Q: What does r2SCAN give for an In atom (with a share of the trapped electrons; neighbours O at 2.15, 2.17, 2.26 and 2.60 Å; nearest metal Zn at 2.61 Å; 3.01 Å from the defect) at interstitial H (charge -1; as a hydroxyl; nearest metals Zn at 2.4 Å, Zn at 2.5 Å, In at 2.7 Å, In at 3.0 Å and Zn at 3.1 Å) in amorphous In-Ga-Zn oxide (In:Ga:Zn = 5:1:3) (remark: a learned potential made the glass; it may ionize in a larger cell; metals trap two of the electrons, and in HSE06 such forms are almost never as stable as charge +1)?
A: The Δn$_s$ in the atomic sphere relative to the same atom without the defect is 0.17.

Q: What does r2SCAN give for a Ga atom (with a share of the trapped electrons; neighbours O at 1.91, 1.98, 2.08 and 2.10 Å; nearest metal In at 2.75 Å; 1.63 Å from the defect) at an O vacancy holding one H (charge -1; as H on metal; the missing O was bonded to 1 In and 2 Ga; nearest metals Ga at 1.6 Å, In at 1.7 Å, Ga at 2.1 Å, Ga at 3.2 Å and Ga at 3.8 Å) in amorphous In-Ga-O with In:Ga = 1:2 (remark: a learned potential made the glass; metals trap two of the electrons, and in HSE06 such forms are almost never as stable as charge +1)?
A: The Δn$_s$ in the atomic sphere relative to the same atom without the defect is 0.08.

Q: What does r2SCAN give for a Ga atom (with a share of the trapped electrons; neighbours O at 1.87, 1.93 and 1.95 Å; nearest metal Ga at 2.49 Å; 1.63 Å from the defect) at an O vacancy (charge 0; the missing O was bonded to 2 Ga and 2 Zn; nearest metals Ga at 1.2 Å, Ga at 1.6 Å, Zn at 2.4 Å, Zn at 2.4 Å and Zn at 3.4 Å) in amorphous Ga-Zn oxide (Ga:Zn = 1:1) (remark: a learned potential made the glass)?
A: The Δn$_s$ in the atomic sphere relative to the same atom without the defect is 0.09.

Q: What does r2SCAN give for a Zn atom (with a share of the trapped electrons; neighbours O at 1.92, 1.99 and 2.26 Å; nearest metal Zn at 2.49 Å; 3.47 Å from the defect) at interstitial H (charge -1; as a hydroxyl; nearest metals Zn at 2.4 Å, Zn at 2.4 Å, Zn at 2.5 Å, Ga at 2.6 Å and Zn at 2.8 Å) in amorphous Ga-Zn-O with Ga:Zn = 1:5 (remark: a learned potential made the glass; metals trap two of the electrons, and in HSE06 such forms are almost never as stable as charge +1)?
A: The Δn$_s$ in the atomic sphere relative to the same atom without the defect is 0.07.

Task: estimate the r2SCAN result for an In atom (with a share of the trapped electrons; neighbours O at 2.10, 2.13, 2.17 and 2.18 Å; nearest metal In at 2.91 Å; 2.94 Å from the defect) at interstitial H (charge -1; as a hydroxyl; nearest metals Zn at 2.5 Å, Zn at 2.6 Å, Zn at 2.7 Å, Zn at 2.8 Å and Zn at 2.9 Å) in amorphous In-Zn-O with In:Zn = 1:2 (remark: a learned potential made the glass; it may ionize in a larger cell; metals trap two of the electrons, and in HSE06 such forms are almost never as stable as charge +1; includes a lasting rearrangement of the glass).
Answer: Δn$_s$ in the atomic sphere relative to the same atom without the defect 0.07

Q: What does r2SCAN give for a Ga atom (with a share of the trapped electrons; neighbours O at 1.90, 1.92 and 1.94 Å; nearest metal In at 2.65 Å; 1.74 Å from the defect) at an O vacancy with one H 3.2 Å away (charge -1; as H on metal; the missing O was bonded to 1 In and 2 Ga; the metals nearest to the vacant site are In at 1.7 Å, Ga at 1.7 Å, Ga at 2.2 Å, Ga at 2.6 Å and Ga at 3.5 Å) in amorphous In-Ga-O with In:Ga = 1:1 (remark: a learned potential made the glass; metals trap two of the electrons, and in HSE06 such forms are almost never as stable as charge +1; includes a lasting rearrangement of the glass)?
A: The Δn$_s$ in the atomic sphere relative to the same atom without the defect is 0.10.

Task: estimate the r2SCAN result for an In atom (with a share of the trapped electrons; neighbours O at 2.07, 2.10 and 2.19 Å; nearest metal In at 2.66 Å; 1.47 Å from the defect) at an O vacancy (charge 0; the missing O was bonded to 3 In; nearest metals In at 1.5 Å, In at 2.3 Å, In at 2.8 Å, In at 3.8 Å and In at 3.9 Å) in amorphous oxide with a metal composition of In:Ga:Zn = 4:1:1 (remark: a learned potential made the glass; includes a lasting rearrangement of the glass).
Answer: Δn$_s$ in the atomic sphere relative to the same atom without the defect 0.20

Task: estimate the r2SCAN result for a Ga atom (with a share of the trapped electrons; neighbours O at 1.92, 1.93 and 1.99 Å; nearest metal Ga at 2.53 Å; 1.47 Å from the defect) at an O vacancy (charge 0; the missing O was bonded to 3 Ga; nearest metals Ga at 1.5 Å, Ga at 1.6 Å, Ga at 2.3 Å, Ga at 3.4 Å and Ga at 3.4 Å) in amorphous Ga-Zn-O with Ga:Zn = 5:1 (remark: a learned potential made the glass).
Answer: Δn$_s$ in the atomic sphere relative to the same atom without the defect 0.13

Q: What does r2SCAN give for an In atom (with a share of the trapped electrons; neighbours O at 2.15, 2.20, 2.28 and 2.33 Å; nearest metal Ga at 2.78 Å; 1.67 Å from the defect) at an O vacancy (charge 0; the missing O was bonded to 2 In and 1 Ga; nearest metals In at 1.7 Å, Ga at 1.8 Å, In at 2.6 Å, Zn at 3.7 Å and Ga at 3.8 Å) in amorphous oxide with a metal composition of In:Ga:Zn = 10:1:1 (remark: a learned potential made the glass)?
A: The Δn$_s$ in the atomic sphere relative to the same atom without the defect is 0.12.

Q: What does r2SCAN give for an In atom (with a share of the trapped electrons; neighbours O at 2.07, 2.10, 2.17 and 2.27 Å; nearest metal In at 2.78 Å; 2.5 Å from the defect) at interstitial H (charge -1; as a hydroxyl; nearest metals In at 2.5 Å, In at 2.6 Å, In at 2.7 Å, In at 2.9 Å and In at 3.0 Å) in amorphous In2O3 (remark: a learned potential made the glass; it may ionize in a larger cell; metals trap two of the electrons, and in HSE06 such forms are almost never as stable as charge +1)?
A: The Δn$_s$ in the atomic sphere relative to the same atom without the defect is 0.06.

Task: estimate the r2SCAN result for a Ga atom (with a share of the trapped electrons; neighbours O at 1.89, 1.90 and 1.90 Å; nearest metal Ga at 2.45 Å; 1.54 Å from the defect) at an O vacancy holding one H (charge -1; as H on metal; the missing O was bonded to 3 Ga; nearest metals Ga at 1.5 Å, Ga at 1.7 Å, Ga at 2.0 Å, Ga at 3.1 Å and Ga at 3.3 Å) in glassy Ga$_2$O$_3$ (remark: a learned potential made the glass; metals trap two of the electrons).
Answer: Δn$_s$ in the atomic sphere relative to the same atom without the defect 0.11

Q: What does r2SCAN give for an In atom (with a share of the trapped electrons; neighbours O at 2.16, 2.20, 2.29, 2.40 and 2.55 Å; nearest metal Zn at 2.65 Å; 5.23 Å from the defect) at interstitial H (charge -1; as a hydroxyl; nearest metals Ga at 2.4 Å, Ga at 2.6 Å, Ga at 2.6 Å, Zn at 2.7 Å and Zn at 2.8 Å) in amorphous oxide with a metal composition of In:Ga:Zn = 1:1:4 (remark: a learned potential made the glass; it may ionize in a larger cell; metals trap two of the electrons, and in HSE06 such forms are almost never as stable as charge +1; includes a lasting rearrangement of the glass)?
A: The Δn$_s$ in the atomic sphere relative to the same atom without the defect is 0.13.

Task: estimate the r2SCAN result for an In atom (with a share of the trapped electrons; neighbours O at 2.10, 2.12, 2.18 and 2.34 Å; nearest metal In at 2.93 Å; 1.58 Å from the defect) at an O vacancy with one H 4.2 Å away (charge -1; as H on metal; the missing O was bonded to 2 In, 1 Ga and 1 Zn; the metals nearest to the vacant site are In at 1.6 Å, In at 2.0 Å, Zn at 2.2 Å, Ga at 3.3 Å and Ga at 3.4 Å) in glassy InGaZnO$_4$ (remark: a learned potential made the glass; metals trap two of the electrons, and in HSE06 such forms are almost never as stable as charge +1).
Answer: Δn$_s$ in the atomic sphere relative to the same atom without the defect 0.07

Task: estimate the r2SCAN result for an In atom (with a share of the trapped electrons; neighbours O at 2.13, 2.20, 2.37 and 2.42 Å; nearest metal Zn at 2.82 Å; 5.24 Å from the defect) at interstitial H (charge -1; as a hydroxyl; nearest metals Ga at 2.5 Å, In at 2.7 Å, In at 2.8 Å, In at 3.0 Å and Ga at 3.0 Å) in amorphous oxide with a metal composition of In:Ga:Zn = 2:3:1 (remark: a learned potential made the glass; it may ionize in a larger cell; metals trap two of the electrons, and in HSE06 such forms are almost never as stable as charge +1).
Answer: Δn$_s$ in the atomic sphere relative to the same atom without the defect 0.23

Task: estimate the r2SCAN result for a Zn atom (with a share of the trapped electrons; neighbours O at 1.89, 2.03 and 2.28 Å; nearest metal Zn at 2.47 Å; 3.88 Å from the defect) at interstitial H (charge -1; as a hydroxyl; nearest metals Zn at 2.4 Å, Zn at 2.4 Å, Zn at 2.7 Å, Zn at 2.9 Å and Ga at 3.3 Å) in amorphous Ga-Zn-O with Ga:Zn = 1:2 (remark: a learned potential made the glass; metals trap two of the electrons, and in HSE06 such forms are almost never as stable as charge +1; includes a lasting rearrangement of the glass).
Answer: Δn$_s$ in the atomic sphere relative to the same atom without the defect 0.09

Task: estimate the r2SCAN result for an In atom (with a share of the trapped electrons; neighbours O at 2.14, 2.23, 2.35 and 2.62 Å; nearest metal Zn at 2.90 Å; 4.02 Å from the defect) at interstitial H (charge -1; as a hydroxyl; nearest metals Zn at 2.4 Å, Ga at 2.5 Å, In at 2.6 Å, Zn at 2.7 Å and Zn at 2.7 Å) in amorphous oxide with a metal composition of In:Ga:Zn = 1:4:1 (remark: a learned potential made the glass; it may ionize in a larger cell; metals trap two of the electrons, and in HSE06 such forms are almost never as stable as charge +1).
Answer: Δn$_s$ in the atomic sphere relative to the same atom without the defect 0.28

Q: What does r2SCAN give for an In atom (with a share of the trapped electrons; neighbours O at 2.11, 2.14, 2.29, 2.37 and 2.38 Å; nearest metal In at 2.89 Å; 1.94 Å from the defect) at an O vacancy (charge 0; the missing O was bonded to 3 In; nearest metals In at 1.6 Å, In at 1.9 Å, In at 2.3 Å, In at 3.3 Å and In at 3.5 Å) in amorphous In-Ga oxide (In:Ga = 2:1) (remark: a learned potential made the glass)?
A: The Δn$_s$ in the atomic sphere relative to the same atom without the defect is 0.06.